First-principles data

With PBE, we obtain for orthorhombic Hf4CO3 (Pmmm, orthorhombic) a density of states within about 0.2 eV of the Fermi level of 0.421 states/eV per atom.
With r2SCAN, we obtain for tetragonal HfTiTe4 (P-4m2, tetragonal) (remark: doubtful) a density of states within about 0.2 eV of the Fermi level of 0.208 states/eV per atom.
With optB88-vdW, we obtain for WMo3N4 (P-3m1) a density of states within about 0.2 eV of the Fermi level of 0.368 states/eV per atom.
With AM05, we obtain for monoclinic GeCSi6 (Cm, monoclinic) a density of states within about 0.2 eV of the Fermi level of 0.093 states/eV per atom.